Computed values

A sheet of Se₈Sn₂TiZr was studied in GGA-PBEsol, where its electron effective mass equals 0.97 m_0. Within PBE+D3(BJ), Mo₂S₆W in #8 (biaxially strained by +1.5% in the (001) plane) (remark: doubtful) is found to have an electron effective mass of 0.59 m_0. Within r²SCAN, Al₈AsPSb₆ in #38 (+5.4% shear deformation between [001] and [100]) is found to have an electron effective mass of 0.23 m_0. HfO₄Ti in #119 ((001) in-plane biaxial strain of +2.4%, no out-of-plane cell relaxation) was studied in r²SCAN, where its electron effective mass equals 0.89 m_0. Within rVV10, MnS₃Sb in #148 (biaxially strained by -1.6% in the (0001) plane) is found to have an electron effective mass of 0.84 m_0. AgSSbSe in #160 was studied in LAK (remark: doubtful), where its electron effective mass equals 0.93 m_0. Within revPBE+D3(BJ), CdPbSSe in #160 (4 GPa) is found to have an electron effective mass of 0.21 m_0. A sheet of GeSe (isotropic in-plane strain of +3.2%) was studied in GGA-PBE, where its electron effective mass equals 0.26 m_0. Within GGA-PBEsol, a sheet of SnSSe (remark: doubtful) is found to have an electron effective mass of 0.33 m_0. Within GGA-PBEsol, Ba₂F₃H₃Na₂ in #115 (6 GPa) is found to have an electron effective mass of 0.95 m_0. NaAgSe in P4/nmm was studied in rev-vdW-DF2 (remark: doubtful: the gap is so narrow that the bands may be inverted), where its electron effective mass equals 0.06 m_0. F₄NaP in #63 was studied in r²SCAN, where its electron effective mass equals 1.39 m_0. Within PBE+D3(BJ), a sheet of I₂SSb₂Se (isotropic in-plane strain of +3%) is found to have an electron effective mass of 0.42 m_0. N₄Zr₃ in #220 was studied in GGA-PBEsol, where its electron effective mass equals 0.58 m_0. AlN in Fm-3m was studied in GGA-PBEsol, where its electron effective mass equals 0.39 m_0. O₃Y₂ in #167 was studied in GGA-PBE, where its electron effective mass equals 0.50 m_0.